Calculations on a PbSnSSe monolayer of the SnS structure type whose top side carries Sn and Se and whose bottom side carries Pb and S (zero-polarization structure, full cell relaxation) with DFT-LDA (remark: not checked against measurements; it has no polar well) yield a total energy with respect to the polar structure of 0.01 meV per 4-atom cell.